DFT results

crystal  system  functional  q_Hirshfeld(Cd) [e]  charge on each chlorine atom by Hirshfeld partitioning [e]  Hirshfeld spin population ρ_spin(Cd)  Hirshfeld N_α − N_β for each Cl atom
gaseous CdCl2⁻  doublet, anion of: cadmium dichloride  ωB97X-D3(BJ)  0.10  -0.55  0.79  0.11